Simulation summary

Q: What does HSE06 give for SnRh2Y in I4/mmm (+3% shear strain between [110] and [001]) (remark: without LO-TO splitting)?
A: The highest Γ-point phonon frequency is 215 cm⁻¹.

Task: estimate the r2SCAN result for Ga3V in I4/mmm.
Answer: volume 14 Å^3/atom

Q: What does r2SCAN give for Ag2SrS2 in I4_1/amd?
A: The volume is 24 Å^3/atom.

Task: estimate the PBEsol result for V5NbHf2S12 in P1 (+1.2% biaxial strain in the (001) plane) (remark: without LO-TO splitting).
Answer: highest Γ-point phonon frequency 435 cm⁻¹